{"formula": "GaN", "case": "As_N-Cd_Ga pair, most favourable atomic arrangement for each defect charge", "xc": "HSE06", "remark": "its two charges lie on unlike sites or axes; a charge isn't stable at this strain; not checked against measurements", "CTL (+1/0) referenced to the valence band edge, -2% in-plane biaxial strain on (001) [eV]": -0.095}